Simulation summary

cyclo[C(CCH)CHCH(O)CHCH]_ads → cyclo[C(CC)CHCH(O)CHCH]_ads + H_ads at the ruthenium (10-11) surface
functional: harmonic transition-state theory on RPBE//rev-vdW-DF2
log10 of the forward rate constant in s⁻¹ at 200 °C: 5.5
log10 of the forward rate constant in s⁻¹ at 300 °C: 6.8
log10 of the forward rate constant in s⁻¹ at 400 °C: 7.8
common logarithm of the rate constant of the back reaction in s⁻¹ per site, at 300 °C and unit coverages: 5.8

step from cyclo[C(CHCH2)CHCHCHCH]* and O* (initial state) to cyclo[C(CHCH)CHCHCHCH]* and OH* (final state) on the Mo(110) facet
functional: harmonic transition-state theory on r²SCAN+rVV10//rev-vdW-DF2
remark: the same calculation in rev-vdW-DF2 missed its lab check on barriers
log₁₀(k_1/s⁻¹), forward step, per site with θ = 1 for each adsorbed reactant, T = 200 °C: -0.6
log₁₀(k_1/s⁻¹), forward step, per site with θ = 1 for each adsorbed reactant, T = 300 °C: 1.7
log₁₀(k_1/s⁻¹), forward step, per site with θ = 1 for each adsorbed reactant, T = 400 °C: 3.4
common logarithm of the rate constant of the back reaction in s⁻¹ per site, at 300 °C and unit coverages: 7.6